Calculated properties

Formula & Space group & System & Functional & Remark & Result \\
\hline
Pt4In & - & (100) film, about 9 Å thick ({310} on the underlying cubic axes), with Ni for the outermost Pt & r2SCAN & - & DOS within ~0.2 eV of EF 0.597 states/eV per atom; spin polarisation near the Fermi level -20.49 %; highest spin moment of any atom 1.173 μ_B \\
Ru4Ni3(100) surface & C2/m, #12 & t_film = 8.5 Å & r2SCAN & - & E_vac − EF 4.61 eV \\
AgAuPdSn(11-20) surface & P3m1, #156 & t_film = 4.6 Å & HSE03 & - & E_vac − EF 4.62 eV \\
NbRu4CuAl4 & Amm2 & (010) surface, 6.3 Å film & r2SCAN & - & surface formation energy 2.28 J m-2 \\
Ta3W2Mo & Cmmm, #65 & - & r2SCAN+SOC & - & ΔHf -0.13 eV atom⁻¹ \\
CaRh2GaGe(100) surface & I4mm, #107 & t_film = 6.2 Å & r2SCAN & - & DOS within ~0.2 eV of EF 0.624 states/eV per atom \\
Sr2CuO2Cl2 & I4/mmm & neutral O vacancy, 35-atom cell & HSE06 & - & DOS within ~0.4 eV of EF 0.071 states/eV per atom \\
BaRh2Zn2(100) surface & I4/mmm, #139 & t_film = 11.2 Å & HISS & - & theoretical electronic band gap 0.00 eV \\
Co2Cu5 & Immm & (100) surface, 6.1 Å film & MEAM (force field) & - & surface formation energy 1.53 J m-2 \\
BaCuGa2 & Cmcm, #63 & - & PET-MAD-S 1.6 (machine-learned potential) & - & bulk modulus B 54 GPa \\
SnB2TiO6 & R-3, #148 & tantalum incorporated on the titanium sublattice (Ta_{Ti}), site fraction 1/4 & r2SCAN & - & mean dopant–neighbour distance over the 6 closest atoms 1.980 Å \\
Pt4NiAg(110) surface & P4/mmm, #123 & t_film = 3.9 Å & LDA & doubtful: it includes the strain energy of another functional's geometry & surface formation energy 2.65 J m-2 \\
TlCdF2Br & P4mm, #99 & free-standing 2D crystal, layer number N = 1 & rev-vdW-DF2 & doubtful & conduction band minimum below the vacuum level 2.16 eV \\
Ti2CdC & P63/mmc & neutral Ti vacancy, 32-atom cell, from the pure elements & MACE-MPA-0 (machine-learned potential) & - & energy of formation 3.72 eV \\
V4InGaC2 & P-6m2, #187 & - & PBEsol & - & C33 307.7 GPa; C44 132.9 GPa; Poisson's ratio (Hill) 0.219; vL (polycrystal) 7.041 km/s; speed of sound (shear waves, polycrystal) 4.223 km/s; elastic Debye temperature θD 602.9 K \\
Ti2NbSb(110) surface & P4/mmm, #123 & t_film = 12.2 Å & rev-vdW-DF2 & - & E_vac − EF 4.43 eV \\